We ran optPBE-vdW on CaMg5Sn6 in C2/m (remark: doubtful: it includes the strain energy of another functional's geometry) and found that its ΔH_f is -0.2 eV atom⁻¹. We ran hybrid DFT (HSE06) on Sb replacing Co in hexagonal Co3N (1 in 18) and found that its electronic density of states near the Fermi level (within about 0.4 eV) is 0.138 states/eV per atom, its spin polarisation in the vicinity of the Fermi level is 16.17 %, its total spin moment m_s of the cell is 36 μ_B and its largest local magnetic moment (spin contribution) is 2.297 μ_B.